NaCa2N (space group R-3m, no. 166) by r2SCAN+rVV10, for the best-conducting or the mean polarisation → photon energy at which transitions between bands give an ε2 of 1 for the best-conducting or the mean polarisation 2.04 eV, energy of the lowest plasmon for the best-conducting or the mean polarisation 2.18 eV
Li2VO2N (space group C2/c, no. 15) by r2SCAN+rVV10 → formation energy -1.98 eV/atom